First-principles data

With r2SCAN molecular dynamics, we obtain for one impact of a neutral 5 eV H atom on a-SiO2 surface model carrying 1.4 free OH per square nanometre (incident along the normal, on a line that passes 0.34 Å from O 0.6 Å below the top and 1.46 Å from Si 1.2 Å below the top, slab at 0 K) (remark: not checked against measurements; one trajectory, not a mean; a learned potential made the glass) a kinetic energy of the scattered H of 4.00 eV, a H energy retention on reflection of 80.0 %, an off-normal exit angle of the reflected H projectile of 72 degrees and an angle between the incoming and outgoing velocity vectors of the reflected hydrogen of 108 degrees.